First-principles data

## bare TiN(100), reaction Ru(cymene)(chd) → Ru(chd)* + cymene* (Ru(cymene)(chd) = (1,3-cyclohexadiene)(p-cymene)ruthenium) at a full inhibitor layer of aniline (bound by aniline → C6H6N* + ½ H2; 4.5 per nm²), less one molecule per cell,, 1.78 nm² cell
optB88-vdW//r2SCAN+rVV10 results
remark: not checked against measurements; from a constrained structure, not a true saddle; the inhibitors move aside, over an unknown barrier
transition-state energy (relative to the separated reactants): 4.29 eV
shift of the transition-state energy by the inhibitor (inhibited less uninhibited surface, each at its best site): 4.67 eV

## bare Cu(100), reaction Ru(tmm)(CO)3 → Ru(tmm)(CO)2* + CO* (Ru(tmm)(CO)3 = tricarbonyl(trimethylenemethane)ruthenium) at a full inhibitor layer of aniline (bound by aniline → C6H6N* + ½ H2; 3.9 per nm²), less one molecule per cell,, 1.01 nm² cell
optB88-vdW//r2SCAN+rVV10 results
remark: not checked against measurements; the inhibitors move aside, over an unknown barrier; the top may be a constrained point on the way into the layer
transition-state energy (relative to the separated reactants): -0.45 eV
shift of the transition-state energy by the inhibitor (inhibited less uninhibited surface, each at its best site): 0.02 eV

## wurtzite CoO(0001) with 5.7 bridging OH per nm² (a model of cobalt's native oxide), reaction Ru(tmm)(CO)3 → Ru(tmm)(CO)2* + CO (Ru(tmm)(CO)3 = tricarbonyl(trimethylenemethane)ruthenium) at a full inhibitor layer of (dimethylamino)trimethylsilane (bound by SiMe3(NMe2) + H* → SiC3H9* + C2H7N; 2.8 per nm²), less one molecule per cell,, 1.40 nm² cell
HSE06-D3(BJ)//r2SCAN+rVV10 results
remark: not checked against measurements
transition-state energy (relative to the separated reactants): 1.07 eV
activation barrier (from the adsorbed state): 1.92 eV
shift of the transition-state energy by the inhibitor (inhibited less uninhibited surface, each at its best site): -0.11 eV
reaction energy (from the separated reactants to the adsorbed products): 0.46 eV
reaction energy (from the separated reactants to the separated products): 0.60 eV

## bare Ru(0001), reaction Ru(tmm)(CO)3 → Ru(tmm)(CO)2* + CO* (Ru(tmm)(CO)3 = tricarbonyl(trimethylenemethane)ruthenium) at a full inhibitor layer of (dimethylamino)dimethyl(octyl)silane (bound by SiMe2(nOct)(NMe2) → SiC12H28N* + ½ H2; 1.9 per nm²), less one molecule per cell,, 1.57 nm² cell
rev-vdW-DF2//r2SCAN+rVV10 results
remark: not checked against measurements; from a constrained structure, not a true saddle; the reference layer relaxed to a lower form; the top may be a constrained point on the way into the layer
transition-state energy (relative to the separated reactants): -0.10 eV
shift of the transition-state energy by the inhibitor (inhibited less uninhibited surface, each at its best site): 3.23 eV

## hydroxylated wurtzite ZnO(0001), with 5.6 bridging OH per nm², reaction O-H* + Ru(EtCp)2 → O-Ru(EtCp)* + EtCpH (Ru(EtCp)2 = bis(ethylcyclopentadienyl)ruthenium) at a full inhibitor layer of butanethiol (bound by BuSH + OH* → C4H9S* + H2O; 5.5 per nm²), less one molecule per cell,, 1.44 nm² cell
rev-vdW-DF2//r2SCAN+rVV10 results
remark: not checked against measurements; from a constrained structure, not a true saddle; the polar slab has an unscreened field
transition-state energy (relative to the separated reactants): 4.38 eV
activation barrier (from the adsorbed state): 4.89 eV
shift of the transition-state energy by the inhibitor (inhibited less uninhibited surface, each at its best site): 3.36 eV

## bare (111) face of iridium, reaction Hf(NMe2)4 → C8H23HfN4* + H* (by C-H scission; Hf(NMe2)4 = tetrakis(dimethylamido)hafnium) at a full inhibitor layer of aniline (bound by aniline → aniline*; 1.3 per nm²), less one molecule per cell,, 1.59 nm² supercell
r2SCAN+rVV10 results
remark: not checked against measurements
transition-state energy (relative to the separated reactants): -2.76 eV
activation barrier (from the adsorbed state): 0.53 eV
shift of the transition-state energy by the inhibitor (inhibited less uninhibited surface, each at its best site): 0.72 eV
reaction energy (from the separated reactants to the adsorbed products): -3.69 eV

## Mo(110) surface covered by half a monolayer of oxygen on triply coordinated sites in a (2×1) pattern, reaction Hf(NMe2)4 → C8H23HfN4* + H* (by C-H scission, on the surface's metal atoms; Hf(NMe2)4 = tetrakis(dimethylamido)hafnium) at a full inhibitor layer of aniline (bound by aniline → C6H6N* + ½ H2; 3.9 per nm²), less one molecule per cell,, 1.82 nm² supercell
r2SCAN+rVV10 results
remark: not checked against measurements
transition-state energy (relative to the separated reactants): -0.43 eV
activation barrier (from the adsorbed state): 0.50 eV
shift of the transition-state energy by the inhibitor (inhibited less uninhibited surface, each at its best site): 2.12 eV
reaction energy (from the separated reactants to the adsorbed products): -0.68 eV

## amorphous MoO₃ with 4.1 OH/nm² (model of the native oxide on Mo), reaction [C4H12NSi]* + Ru(tmm)(CO)3 → [C4H12NSi]Ru(tmm)(CO)2* + CO (Ru(tmm)(CO)3 = tricarbonyl(trimethylenemethane)ruthenium) at a full inhibitor layer of bis(dimethylamino)dimethylsilane (bound by SiMe2(NMe2)2 + H* → SiC4H12N* + C2H7N; 2.0 per nm²), 1.46 nm² supercell
r2SCAN+rVV10 results
remark: not checked against measurements; an unconfirmed saddle; one patch of a glass that a learned potential made
transition-state energy (relative to the separated reactants): 1.25 eV
activation barrier (from the adsorbed state): 1.81 eV